Calculated properties

With TPSS, we obtain for Ba4AsTe2I (I4/mmm) a direction-averaged hole mass m_h (harmonic mean) of 0.535 m_0.

Calculations on PdAg (Fd-3m) with TM (remark: doubtful) yield a density of states within about 0.2 eV of the Fermi energy of 0.513 states/eV per atom.